r2SCAN+D3(BJ) predicts that W2SSe3 (space group P3m1, No. 156) (+1.5% uniaxial strain along [1-100], other dimensions held) has a ΔE vs. the undeformed cell of 2.952 meV atom⁻¹ and a uniaxial stress σ (positive in tension) of 3.114 GPa.
r²SCAN gives Ti3Al (space group P63/mmc) (+2.4% shear strain between [0001] and [1-100]) a ΔE vs. the undeformed cell of 2.035 meV atom⁻¹ and a shear stress of 1.648 GPa.
rigid-ion Morse (force field) gives SrBaZr2O6 (space group P4/mmm, No. 123) (+6.75% shear strain between [001] and [100]) a ΔE vs. the undeformed cell of 15.79 meV atom⁻¹ and a shear stress of 5.178 GPa.
MACE-MPA-0 (machine-learned potential) gives sodium niobate (space group R3m, No. 160) (+0.8% biaxial strain in the (0001) plane) a ΔE vs. the undeformed cell of 1.208 meV atom⁻¹ and an average in-plane stress (tensile positive) of 1.825 GPa.
PET-OMat-S (machine-learned potential) predicts that a nanosheet of BiSb3Te6 (+1% biaxial strain in its plane) has a ΔE vs. the undeformed cell of 1.346 meV atom⁻¹ and an average in-plane stress (tensile positive) of 0.636 N/m.
PBE predicts that tantalum arsenide (space group I4_1md, No. 109) (+1% biaxial strain in the (001) plane) has a ΔE vs. the undeformed cell of 3.145 meV atom⁻¹ and an average in-plane stress (tensile positive) of 2.980 GPa.
r²SCAN predicts that HfWO5 (space group Pm) (+1.2% uniaxial strain along [001]) has a ΔE vs. the undeformed cell of 0.556 meV atom⁻¹ and a uniaxial stress σ (positive in tension) of 1.050 GPa.
PBEsol gives AuAg2CuIn12 (space group Pmm2) (-0.8% biaxial strain in the (100) plane) (remark: doubtful) a ΔE vs. the undeformed cell of 0.720 meV atom⁻¹.